Simulation summary

| Compound | Space group | System | Theory | Remark | Result | expt. |
|---|---|---|---|---|---|---|
| Co7Rh | Fm-3m, No. 225 | (001) in-plane biaxial strain of +4.5%, no out-of-plane cell relaxation | DFT (PBEsol) | - | avg. NN distance rNN 2.547 Å; smallest first-neighbour distance of rhodium 2.547 Å; first-shell Rh bond distance (max.) 2.602 Å | - |
| ordered In0.25Al0.75As0.5Sb0.5 | P3m1, No. 156 | - | DFT-LDA | - | calculated band gap 0.00 eV | - |
| V2CrS4 | P-1, No. 2 | - | HSE06 hybrid DFT | - | total magnetic moment per atom 0.00 μB per atom | - |
| ordered W0.5Mo0.5IrCo2 | Amm2, No. 38 | - | MGGAC | - | electronic density of states near the Fermi level (within about 0.2 eV) 0.496 states/eV per atom; spin polarisation of the electronic states near the Fermi level 25.33 %; highest spin magnetic moment among all atomic sites 1.331 Bohr magnetons | - |
| BaLa2CdS5 | I4/mcm | - | PET-OMat-S (machine-learned potential) | - | G_VRH 17.65 GPa; Young's modulus E in the Hill approximation 47.56 GPa; elastic stiffness c11 80.31 GPa; elastic stiffness c12 38.67 GPa; elastic stiffness c13 34.00 GPa; elastic stiffness c33 94.80 GPa | - |
| NbTe | P63/mmc, No. 194 | - | AM05 | - | electronic density of states near the Fermi level (within about 0.2 eV) 0.745 states/eV per atom; mean Fermi velocity ⟨vF⟩ 4.459 10⁵ m/s; G_VRH 65.05 GPa; Young's modulus E in the Hill approximation 167.2 GPa; elastic stiffness c11 163.6 GPa; elastic stiffness c12 82.47 GPa | - |
| MgBa5 | C2/m, No. 12 | - | HSE06 hybrid DFT | - | calculated band gap 0.00 eV | - |
| Au5Mg | P-62m, No. 189 | - | HSE06 hybrid DFT | - | electronic density of states near the Fermi level (within about 0.2 eV) 0.224 states/eV per atom | - |
| Tl2O | R-3m, No. 166 | +1.5% [11-20] uniaxial strain, lateral dimensions fixed | LDA (VWN) | - | calculated direct band gap 0.503 eV | - |
| LiSb3O4F2 | Amm2 | - | r²SCAN+D4 | - | calculated band gap 2.87 eV | - |
| SrLi2S2 | I41/amd | - | SevenNet-0+D3(BJ) (machine-learned potential) | - | mean atomic volume 21.9 Å³ per atom | - |
| In2Te3 | Fmm2, No. 42 | - | r²SCAN+D3(BJ) | - | formation energy -0.35 eV per atom | In2Te3 (cubic, F-43m): formation enthalpy -191.6 kJ/mol (298 K) |
| UNaK2Cl6 | Fm-3m, No. 225 | - | DFT (PBEsol) | - | total magnetic moment per atom 0.30 μB per atom | - |
| Pt9FeCr2 | P4/mmm, No. 123 | - | DFT (PBEsol) | without LO-TO splitting | highest Γ-point phonon frequency 227 cm^-1 | - |
| Sr4AsBr5 | C2/m, No. 12 | - | AM05 | - | calculated direct band gap 1.935 eV | - |
| InBa2P2 | Cmc21, No. 36 | +1.5% (001) biaxial strain | HSE06 hybrid DFT | - | calculated band gap 0.00 eV | - |